Calculated properties

Fe1 Pd6 Sb1 [P4/mmm, tetragonal]; GGA-PBEsol; a-axis lattice constant: 3.924 Å; unit cell dimension c: 7.799 Å; D_calc: 11.29 g/cc; mean nearest-neighbour (NN) spacing: 2.723 Å; d_min(Fe–first shell): 2.705 Å; longest Fe–X distance (X = first-shell neighbor): 2.775 Å
mu-Ta₇Co₆, +1% uniaxial strain along [0001]; r²SCAN; a-axis lattice constant: 4.921 Å; unit cell dimension c: 26.30 Å; D_calc: 14.63 g/cc; mean nearest-neighbour (NN) spacing: 2.548 Å; d_min(Co–first shell): 2.405 Å; longest Co–X distance (X = first-shell neighbor): 3.006 Å